DFT results

Within TASK on r2SCAN geometries, GaSb (F-43m) with Sn on 3.12% of the Ga sites (5.5×10²⁰ cm⁻³) (periodic array of neutral dopants, at the undoped r2SCAN+rVV10 lattice, no spin-orbit coupling) (remark: not checked against measurements) is found to have a L-valley offset from the conduction band edge in the undoped material of 0.225 eV, a change with doping in the height of the L valley above the conduction band edge of -0.020 eV, an Ec(0.81 ΓX) − E_CBM in the undoped host of 0.684 eV and an energy shift upon doping of the conduction valley at 0.81 of the Γ–X distance, measured from the band edge of -0.023 eV. SiGe (F-43m) with Se on 1.56% of the Ge sites (3.7×10²⁰ cm⁻³) (ordered alloy, periodic array of neutral dopants, at the undoped r2SCAN lattice, no spin-orbit coupling) was studied in TASK on r2SCAN geometries (remark: not checked against measurements; its carriers are neither clearly free nor bound), where its L-valley offset from the conduction band edge in the undoped material equals 0.541 eV. Within TASK on r2SCAN geometries, cadmium-doped SiGe (F-43m) with a dopant concentration of 7.3×10²⁰ atoms/cm³ (3.12% of the silicon replaced) (ordered alloy, periodic array of neutral dopants, at the undoped r2SCAN lattice, no spin-orbit coupling) (remark: not checked against measurements; its carriers are neither clearly free nor bound) is found to have a L-valley offset from the conduction band edge in the undoped material of 0.541 eV and a change with doping in the height of the L valley above the conduction band edge of 0.017 eV. indium-doped GaP (F-43m) with a dopant concentration of 7.7×10²⁰ atoms/cm³ (3.12% of the gallium replaced) (periodic array of neutral dopants, at the undoped r2SCAN lattice, no spin-orbit coupling) was studied in r²SCAN (remark: not checked against measurements), where its L-valley offset from the conduction band edge in the undoped material equals 0.184 eV, its change with doping in the height of the L valley above the conduction band edge equals -0.007 eV, its position of the Γ conduction-band minimum relative to Ec before doping equals 0.486 eV and its Gamma-valley energy shift with respect to the CB edge due to doping equals -0.001 eV. AlSb (space group F-43m) doped with C to 1.1×10²¹ cm⁻³ (6.25% substitution of Sb) (periodic array of neutral dopants, at the undoped r2SCAN+rVV10 lattice, no spin-orbit coupling) was studied in LAK on r2SCAN geometries (remark: not checked against measurements), where its L-valley offset from the conduction band edge in the undoped material equals 0.216 eV and its position of the Γ conduction-band minimum relative to Ec before doping equals 0.705 eV. Within r²SCAN, zinc-doped GaP (F-43m) with a dopant concentration of 7.7×10²⁰ atoms/cm³ (3.12% of the gallium replaced) (periodic array of neutral dopants, at the undoped r2SCAN lattice, no spin-orbit coupling) (remark: not checked against measurements) is found to have a L-valley offset from the conduction band edge in the undoped material of 0.184 eV, a change with doping in the height of the L valley above the conduction band edge of -0.007 eV, a position of the Γ conduction-band minimum relative to Ec before doping of 0.486 eV and a Gamma-valley energy shift with respect to the CB edge due to doping of 0.002 eV. GaAs (F-43m) with B on 3.12% of the Ga sites (6.9×10²⁰ cm⁻³) (periodic array of neutral dopants, at the undoped r2SCAN lattice, no spin-orbit coupling) was studied in LAK on r2SCAN geometries (remark: not checked against measurements), where its L-valley offset from the conduction band edge in the undoped material equals 0.269 eV and its change with doping in the height of the L valley above the conduction band edge equals 0.093 eV. Within TASK on r2SCAN geometries, GaSb (space group F-43m) doped with Si to 1.1×10²¹ cm⁻³ (6.25% substitution of Ga) (periodic array of neutral dopants, at the undoped r2SCAN+rVV10 lattice, no spin-orbit coupling) (remark: not checked against measurements) is found to have a L-valley offset from the conduction band edge in the undoped material of 0.225 eV, a change with doping in the height of the L valley above the conduction band edge of 0.021 eV, an Ec(0.81 ΓX) − E_CBM in the undoped host of 0.683 eV and an energy shift upon doping of the conduction valley at 0.81 of the Γ–X distance, measured from the band edge of 0.020 eV.